DFT results

LaAgSi (I41md), -1.2% biaxial strain in the (001) plane
functional: PBEsol
calculated VBM–CBM gap: 0.00 eV

Al7P2Bi3Sb2 (R3m, No. 160)
functional: B3PW91
calculated VBM–CBM gap: 0.57 eV

ZrS2 (zirconium sulfide) (R-3m, No. 166), +1% (0001) biaxial strain
functional: rev-vdW-DF2
calculated VBM–CBM gap: 0.77 eV
measured: unstrained ZrS2 (P-3m1): band gap = 1.82 eV

Pd2Si (palladium silicide) (Immm, No. 71), keeping the Cu2Si lattice
functional: HISS
calculated VBM–CBM gap: 0.00 eV
measured: unstrained Pd2Si (P-62m): band gap = 0 eV (a metal, no gap)